* InGaZnO4 (amorphous), Ga atom (bonded to 4 O; 2.87 Å from the defect) at an O vacancy holding one H (charge -1; as H on metal; the missing O was bonded to 2 In and 1 Zn; nearest metals In at 2.0 Å, In at 2.1 Å, Zn at 2.4 Å, Ga at 2.8 Å and Ga at 2.9 Å): DFT-r2SCAN (remark: such values missed their lab check; a learned potential made the glass; metals trap two of the electrons, and in HSE06 such forms are almost never as stable as charge +1; the sign means little, as η is near 1) quadrupole coupling C_Q of ⁷¹Ga -8.8 MHz, field-gradient asymmetry η 0.97
* amorphous oxide with a metal composition of In:Ga:Zn = 2:1:1, Ga atom (bonded to 4 O; 3.68 Å from the defect) at an O vacancy (charge +2; the missing O was bonded to 2 In and 1 Ga; nearest metals In at 2.2 Å, Ga at 2.7 Å, Zn at 2.7 Å, In at 2.7 Å and Zn at 3.0 Å): DFT-r2SCAN (remark: such values missed their lab check; a learned potential made the glass) quadrupole coupling C_Q of ⁷¹Ga -20.3 MHz, field-gradient asymmetry η 0.41
* amorphous oxide with a metal composition of In:Ga:Zn = 1:2:1, Ga atom (bonded to 4 O; 3.60 Å from the defect) at an O vacancy (charge +2; the missing O was bonded to 1 In, 1 Ga and 1 Zn; nearest metals Zn at 2.1 Å, Ga at 2.7 Å, In at 2.9 Å, Zn at 3.4 Å and Ga at 3.5 Å): HSE06 on r²SCAN geometries (remark: such values missed their lab check; a learned potential made the glass; includes a lasting rearrangement of the glass) quadrupole coupling C_Q of ⁷¹Ga 23.6 MHz
* amorphous In-Ga oxide (In:Ga = 1:2), Ga atom (bonded to 5 O at 1.91 to 2.11 Å), defect-free, quenched sample 1: r²SCAN with semicore states (remark: such values missed their lab check; a learned potential made the glass) quadrupole coupling C_Q of ⁷¹Ga 15.0 MHz
* amorphous InGaO_x (In/Ga = 1/5), Ga atom (bonded to 5 O; 3.67 Å from the defect) at interstitial H (charge -1; as a hydroxyl; nearest metals Ga at 2.5 Å, Ga at 2.5 Å, Ga at 2.7 Å, Ga at 3.0 Å and Ga at 3.1 Å): HSE06 on r²SCAN geometries (remark: such values missed their lab check; a learned potential made the glass; metals trap two of the electrons, and in HSE06 such forms are almost never as stable as charge +1; includes a lasting rearrangement of the glass) quadrupole coupling C_Q of ⁷¹Ga 27.0 MHz
* amorphous Ga2O3, Ga atom (bonded to 4 O; 3.36 Å from the defect) at interstitial H (charge -1; as H on metal; nearest metals Ga at 1.5 Å, Ga at 2.9 Å, Ga at 2.9 Å, Ga at 3.0 Å and Ga at 3.3 Å): LAK on r²SCAN geometries (remark: such values missed their lab check; a learned potential made the glass; usually not the lowest form at this charge; the sign means little, as η is near 1) quadrupole coupling C_Q of ⁷¹Ga 29.3 MHz
* amorphous In-Ga-Zn oxide (In:Ga:Zn = 1:3:2), Ga atom (bonded to 5 O at 1.86 to 2.11 Å), defect-free, quenched sample 3: r²SCAN with semicore states (remark: such values missed their lab check; a learned potential made the glass; the sign means little, as η is near 1) quadrupole coupling C_Q of ⁷¹Ga -12.3 MHz
* amorphous In-Ga-Zn oxide (In:Ga:Zn = 1:1:4), Ga atom (neighbours O at 1.81, 1.81 and 1.84 Å; H at 1.73 Å; nearest metal Zn at 2.72 Å; 1.73 Å from the defect) at an O vacancy holding two H (charge 0; as two H on metals; the missing O was bonded to 1 Ga and 2 Zn; nearest metals Zn at 1.8 Å, Zn at 1.9 Å, Ga at 2.4 Å, Zn at 3.3 Å and Ga at 3.3 Å): DFT-r2SCAN (remark: such values missed their lab check; a learned potential made the glass) quadrupole coupling C_Q of ⁷¹Ga 18.6 MHz, field-gradient asymmetry η 0.61
* amorphous Ga-Zn oxide (Ga:Zn = 5:1), Ga atom (with a share of the trapped electrons; neighbours O at 1.87, 1.90 and 1.92 Å; nearest metal Ga at 2.47 Å; 3.35 Å from the defect) at interstitial H (charge -1; as a hydroxyl; nearest metals Ga at 2.4 Å, Ga at 2.4 Å, Zn at 2.9 Å, Ga at 2.9 Å and Ga at 3.3 Å): DFT-r2SCAN (remark: such values missed their lab check; a learned potential made the glass; metals trap two of the electrons, and in HSE06 such forms are almost never as stable as charge +1) quadrupole coupling C_Q of ⁷¹Ga 27.5 MHz, field-gradient asymmetry η 0.36
* amorphous InGaO_x (In/Ga = 3/1), Ga atom (bonded to 5 O; 3.35 Å from the defect) at an O vacancy (charge 0; the missing O was bonded to 3 In and 1 Ga; nearest metals Ga at 1.5 Å, In at 1.8 Å, In at 2.4 Å, In at 3.3 Å and Ga at 3.3 Å): HSE06 on r²SCAN geometries (remark: such values missed their lab check; a learned potential made the glass) quadrupole coupling C_Q of ⁷¹Ga 14.3 MHz
* amorphous oxide with a metal composition of In:Ga:Zn = 2:2:1, Ga atom (bonded to 4 O at 1.83 to 1.93 Å), quenched structure 2, no defects: LAK on r²SCAN geometries (remark: such values missed their lab check; a learned potential made the glass) quadrupole coupling C_Q of ⁷¹Ga 17.0 MHz
* amorphous oxide with a metal composition of In:Ga:Zn = 2:1:2, Ga atom (bonded to 4 O; 2.58 Å from the defect) at an O vacancy (charge +2; the missing O was bonded to 1 In and 2 Ga; nearest metals Ga at 2.6 Å, In at 2.7 Å, Ga at 2.8 Å, Zn at 3.3 Å and Ga at 3.3 Å): DFT-r2SCAN (remark: such values missed their lab check; a learned potential made the glass) quadrupole coupling C_Q of ⁷¹Ga 38.4 MHz, field-gradient asymmetry η 0.33
* amorphous oxide with a metal composition of In:Ga:Zn = 1:1:2, Ga atom (bonded to 4 O; 3.41 Å from the defect) at interstitial H (charge -1; as H on metal; nearest metals Ga at 1.6 Å, Ga at 2.4 Å, In at 2.4 Å, Zn at 2.5 Å and Zn at 3.2 Å): LAK on r²SCAN geometries (remark: such values missed their lab check; a learned potential made the glass; usually not the lowest form at this charge; the sign means little, as η is near 1) quadrupole coupling C_Q of ⁷¹Ga -8.3 MHz
* amorphous In-Ga-Zn oxide (In:Ga:Zn = 2:3:1), Ga atom (bonded to 4 O; 3.88 Å from the defect) at an O vacancy (charge 0; the missing O was bonded to 2 In and 1 Ga; nearest metals In at 2.2 Å, In at 2.3 Å, Ga at 2.9 Å, In at 3.0 Å and Zn at 3.4 Å): DFT-r2SCAN (remark: such values missed their lab check; a learned potential made the glass; it may ionize in a larger cell) quadrupole coupling C_Q of ⁷¹Ga -7.4 MHz, field-gradient asymmetry η 0.89
* amorphous In-Ga oxide (In:Ga = 1:1), Ga atom (bonded to 4 O at 1.82 to 1.84 Å), defect-free, quenched sample 4: LAK on r²SCAN geometries (remark: such values missed their lab check; a learned potential made the glass; the sign means little, as η is near 1) quadrupole coupling C_Q of ⁷¹Ga 5.2 MHz
* amorphous oxide with a metal composition of In:Ga:Zn = 4:2:3, Ga atom (bonded to 4 O; 3.83 Å from the defect) at an O vacancy (charge 0; the missing O was bonded to 2 In and 2 Ga; nearest metals Ga at 1.5 Å, Ga at 1.9 Å, In at 2.4 Å, In at 2.5 Å and Zn at 3.5 Å): LAK on r²SCAN geometries (remark: such values missed their lab check; a learned potential made the glass; it may ionize in a larger cell) quadrupole coupling C_Q of ⁷¹Ga -7.2 MHz
* amorphous oxide with a metal composition of In:Ga:Zn = 3:1:2, Ga atom (bonded to 4 O; to 5 O without the defect; 3.35 Å from the defect) at interstitial H (charge -1; as H on metal; nearest metals Zn at 1.7 Å, Zn at 1.7 Å, In at 3.0 Å, In at 3.2 Å and Ga at 3.3 Å): HSE06 on r²SCAN geometries (remark: such values missed their lab check; a learned potential made the glass; the structure isn't a minimum in HSE06; usually not the lowest form at this charge; includes a lasting rearrangement of the glass) quadrupole coupling C_Q of ⁷¹Ga -13.8 MHz
* amorphous Ga-Zn oxide (Ga:Zn = 1:1), Ga atom (bonded to 4 O; 3.93 Å from the defect) at an O vacancy (charge +2; the missing O was bonded to 1 Ga and 3 Zn; nearest metals Ga at 2.1 Å, Zn at 2.2 Å, Zn at 2.2 Å, Zn at 2.2 Å and Ga at 3.0 Å): DFT-r2SCAN (remark: such values missed their lab check; a learned potential made the glass; includes a lasting rearrangement of the glass) quadrupole coupling C_Q of ⁷¹Ga -13.7 MHz, field-gradient asymmetry η 0.65